1. AuGeAs [P3m1, trigonal]: WC lowest q = 0 optical phonon frequency ν<sub>opt</sub> (minus sign if imaginary) 111.6 cm-1